rhombohedral Sn₃GeTe₄ (R3m)
functional: r²SCAN+rVV10
lattice thermal conductivity along the most conductive direction at 300 K (BTE, r2SCAN): 2.05 W/(m·K)